{"compound": "cobalt dioxide", "space_group": "No. 122", "method": "r2SCAN+U", "ρ [g cm⁻³]": 2.64}